Simulation summary

compound & system & theory & remark & hafnium 4f7/2 core-electron binding energy shift (ΔCEBE) from the same level in the substrate [eV] \\
\hline
clean monoclinic HfO2(001) slab & surface Hf atom (bonded to 6 O, and to F of the adsorbate; 1.1 Å below the adsorbate-free surface's top heavy atom) beside intact adsorbed SiF4, 0.95 nm⁻² coverage & HSE06 ΔSCF on r2SCAN+rVV10 geometries & its lab check passed, but had no case like this; the surface is metastable, as it has a lower form; at best metastable, as a reacted form is lower; a bond of the surface opens; less sure for a transition metal in a compound & 0.29 \\